{"compound": "VCoSi", "space_group": "P63/mmc", "method": "vdW-DF3-opt1", "computed band gap [eV]": 0.0}
{"compound": "scheelite-type BaWO₄", "method": "HSE06", "volume [Å³/atom]": 17}
{"compound": "Ca₆Mg₂CN", "space_group": "P4/mmm", "system": "1:1 superlattice", "method": "PBEsol", "formation energy from the elements [eV per atom]": -0.2}
{"compound": "LuScH₂Br₄", "space_group": "P-6m2", "system": "1:1 superlattice", "method": "PET-OMAD-S+D3(BJ) (machine-learned potential)", "formation energy from the elements [eV per atom]": -1.6}
{"compound": "HfCoB₃", "space_group": "Cmcm", "method": "vdW-DF2", "volume [Å³/atom]": 10}
{"compound": "YNiPtB₂C", "space_group": "Cmme", "system": "1:1 superlattice", "method": "PBEsol+DMFT", "maximum PM-phase persistent d-shell moment [μB]": 0.052, "highest instantaneous on-site magnetic moment of the d electrons [μB]": 1.044, "quasiparticle mass renormalisation": 1.088}
{"compound": "TiSnS₄", "space_group": "I-4", "system": "1:1 superlattice", "method": "GLLB-SC", "average electron effective mass [m0]": 0.69}
{"compound": "Cd₃Zn₃S₂Te₄", "space_group": "Pm", "method": "PET-MAD-S 1.6 (machine-learned potential)", "formation energy from the elements [eV per atom]": -0.6}